Simulation summary

Within r2SCAN meta-GGA, SrAs2Se4 (space group P1, No. 1) is found to have a volume of 29.8 Å³/atom. A neutral missing Zn atom (VZn) (site 4 of 5) in Cd2HgZn5S8 (space group P1, No. 1) (32 atoms per supercell) was studied in rVV10, where its theoretical widest gap in the density of states around EF equals 1.287 eV and its theoretical energy separation between the highest filled and lowest empty states equals 0.000 eV. Within HISS, a film, in (010) orientation, of Sr2FeTaO6 (ca. 11 Å thick) (remark: not the ground state) is found to have an EA of 3.41 eV. CuAu2Te4 (110) (space group C2/m, No. 12) (7.9 Å thick film) was studied in DFT (PBEsol), where its E_surf equals 0.38 J m⁻².